{"compound": "TaWS2Se2", "space_group": "No. 187", "system": "neutral V_Se defect, 24-atom simulation cell, with respect to the elemental phases", "method": "DFT-LDA", "remark": "doubtful: it includes the strain energy of another functional's geometry", "ΔEf [eV]": 2.55}
{"compound": "LuGaAl6O12", "space_group": "R3", "method": "DFT (PBE)", "electron effective mass [m_0]": 0.38}
{"compound": "TiCu", "space_group": "P-6m2", "system": "(11-20) surface, 5.4 Å film", "method": "BLYP", "near-Fermi-level density of states (DOS, window half-width ≈ 0.2 eV) [states/eV per atom]": 1.333}
{"compound": "VIr3", "space_group": "Pm-3m", "method": "vdW-DF2", "near-Fermi-level density of states (DOS, window half-width ≈ 0.4 eV) [states/eV per atom]": 0.675}